With mBEEF, we obtain for Cd₂Hg₂SSeTe₂ (Amm2) a mixing enthalpy with respect to Amm2 Hg₄SSeTe₂ and Amm2 Cd₄SSeTe₂ of 4.611 meV per atom.